{"formula": "Y3Mg3IrCuAl", "sg": "P-6", "xc": "DFT-r2SCAN", "remark": "metallic, and in good metals electrons carry most of the heat", "κe at 300 K (Wiedemann–Franz, PBEsol+SOC) [W/(m·K)]": 11, "bulk-to-shear modulus ratio": 2.22, "longitudinal sound velocity [km/s]": 4.51, "vt [km/s]": 2.39, "Debye velocity [km/s]": 2.67, "Debye temperature θD [K]": 284, "minimum phonon thermal conductivity [W/(m·K)]": 0.66}
{"formula": "C15b HfNi5", "xc": "DFT-r2SCAN", "real part of the dielectric constant at a wavelength of 633 nm": -11, "imaginary part of the relative permittivity at 633 nm": 24}
{"formula": "PrYNBr3", "sg": "C2/m", "xc": "r²SCAN+rVV10", "remark": "4f levels left out", "energy above the ground-state hull [meV per atom]": 31, "calculated density [g/cm³]": 4.94}
{"formula": "Tl2PbNiF6", "sg": "Pmmn", "xc": "r²SCAN+U", "magnitude of the Ni quadrupole coupling constant [MHz]": 1.58, "highest ν_NQR(Ni) [MHz]": 0.789}